Formula	Space group	Case	Method	Remark	Result
amorphous mixed oxide of indium, gallium and zinc in the atomic proportions 1:3:2	-	Ga atom (with a share of the trapped electrons; neighbours O at 1.84, 1.90 and 2.18 Å; H at 1.84 Å; nearest metal Ga at 2.38 Å; 1.49 Å from the defect) at an O vacancy holding one H (charge -1; as H on metal; the missing O was bonded to 2 Ga and 1 Zn; nearest metals Ga at 1.5 Å, Ga at 1.7 Å, Zn at 2.3 Å, Ga at 3.2 Å and Ga at 3.3 Å)	LAK ΔSCF on r2SCAN geometries	not checked against measurements; a learned potential made the glass; metals trap two of the electrons, and in HSE06 such forms are almost never as stable as charge +1; without the cell's charged background, about 0.2 eV higher per unit of positive charge	core-level Ga 2p binding-energy shift (relative to its element's mean in the defect-free film) -0.58 eV
amorphous Ga-Zn oxide (Ga:Zn = 1:1)	-	Ga atom (with a share of the trapped electrons; neighbours O at 1.91, 1.92 and 1.99 Å; nearest metal Zn at 2.53 Å; 1.58 Å from the defect) at an O vacancy with one H 2.5 Å away (charge -1; as H on metal; the missing O was bonded to 1 Ga and 2 Zn; the metals nearest to the vacant site are Ga at 1.6 Å, Zn at 1.7 Å, Zn at 2.2 Å, Ga at 2.9 Å and Ga at 3.3 Å)	r2SCAN ΔSCF	not checked against measurements; a learned potential made the glass; metals trap two of the electrons; without the cell's charged background, about 0.2 eV higher per unit of positive charge	core-level Ga 2p binding-energy shift (relative to its element's mean in the defect-free film) -0.38 eV
a-Ga-Zn-O (cation ratio Ga:Zn = 5:1)	-	Ga atom (with a share of the trapped electrons; neighbours O at 1.90, 1.94 and 1.95 Å; H at 2.07 Å; nearest metal Ga at 2.57 Å; 1.61 Å from the defect) at an O vacancy holding one H (charge -1; as H on metal; the missing O was bonded to 3 Ga; nearest metals Ga at 1.6 Å, Ga at 1.7 Å, Ga at 2.2 Å, Ga at 3.2 Å and Ga at 3.3 Å)	LAK ΔSCF on r2SCAN geometries	not checked against measurements; a learned potential made the glass; metals trap two of the electrons; without the cell's charged background, about 0.2 eV higher per unit of positive charge	core-level Ga 2p binding-energy shift (relative to its element's mean in the defect-free film) -0.28 eV
SiO2/GaN(1-100) interface	-	Ga atom (bonded to 3 N at 1.97 to 2.07 Å and 1 Ga at 2.65 Å; 1.9 Å from the defect's centre; 4.5 Å into the GaN from the interface) (the lower in binding energy of 2 such) at an N vacancy (charge -1; 3.4 Å into the GaN from the interface) in a stack	r2SCAN ΔSCF on HSE06 geometries	atoms' shifts narrowly missed their lab check; one small model of the interface	core-level Ga 2p binding-energy shift (relative to the mean line inside the GaN without the defect) -0.90 eV
amorphous mixed oxide of indium, gallium and zinc in the atomic proportions 1:4:1	-	nearest metal to an H on metal at an O vacancy holding one H (charge -1; with two electrons trapped on metals)	r2SCAN ΔSCF	not checked against measurements; a learned potential made the glass; without the cell's charged background, about 0.2 eV higher per unit of positive charge; some sites may ionize in a larger cell; some sites include a lasting rearrangement of the glass; most sites are probably less stable than at charge +1	core-level Ga 2p binding-energy shift (relative to its element's mean in the defect-free film, mean over 19 sites where that is Ga) -0.26 eV; core-level Ga 2p binding-energy shift (relative to its element's mean in the defect-free film, lowest of 19 sites where that is Ga) -0.74 eV; core-level Ga 2p binding-energy shift (relative to its element's mean in the defect-free film, highest of 19 sites where that is Ga) 0.34 eV; core-level Ga 2p binding-energy shift (relative to its element's mean in the defect-free film, mean over the 13 sites where it's bonded to 3 O and 1 H) -0.22 eV; core-level Ga 2p binding-energy shift (relative to its element's mean in the defect-free film, mean over the 6 sites where it's bonded to 4 O and 1 H) -0.34 eV; core-level Zn 2p binding-energy shift (relative to its element's mean in the defect-free film, mean over 6 sites where that is Zn) 0.02 eV
zinc-blende GaAs	F-43m	Be on Ga's site next to Te on As's site, charge 0, atom: Ga with 3 As at 2.43 Å and 1 Te at 2.67 Å, 2.7 Å from the defect	r2SCAN ΔSCF	such values missed their lab check, which had only other elements; one k-point can split like atoms by about 0.3 eV	core-level Ga 2p binding-energy shift (relative to the perfect crystal) 0.22 eV; initial-state part of the Ga 2p shift (relative to the perfect crystal) 0.23 eV; final-state (screening) part of the Ga 2p shift (relative to the perfect crystal) -0.01 eV
amorphous mixed oxide of indium, gallium and zinc in the atomic proportions 3:2:1	-	Ga atom (neighbours O at 1.82, 1.87 and 1.90 Å; H at 1.65 Å; nearest metal In at 3.23 Å; 1.65 Å from the defect) at an O vacancy holding two H (charge +2; as one H on metal and a hydroxyl; the missing O was bonded to 2 In, 1 Ga and 1 Zn; nearest metals Zn at 1.8 Å, Ga at 1.9 Å, In at 2.8 Å, In at 2.8 Å and In at 3.2 Å)	HSE06 ΔSCF on r2SCAN geometries	not checked against measurements; a learned potential made the glass; without the cell's charged background, about 0.2 eV higher per unit of positive charge	core-level Ga 2p binding-energy shift (relative to its element's mean in the defect-free film) 0.32 eV
a-In-Ga-O (cation ratio In:Ga = 1:5)	-	Ga atom (with a share of the trapped electrons; neighbours O at 1.89, 1.89 and 1.93 Å; H at 2.02 Å; nearest metal In at 2.70 Å; 1.59 Å from the defect) at an O vacancy holding one H (charge -1; as H on metal; the missing O was bonded to 1 In and 2 Ga; nearest metals Ga at 1.6 Å, Ga at 2.0 Å, In at 2.2 Å, Ga at 3.3 Å and Ga at 3.3 Å)	LAK ΔSCF on r2SCAN geometries	not checked against measurements; a learned potential made the glass; metals trap two of the electrons, and in HSE06 such forms are almost never as stable as charge +1; without the cell's charged background, about 0.2 eV higher per unit of positive charge	core-level Ga 2p binding-energy shift (relative to its element's mean in the defect-free film) -0.33 eV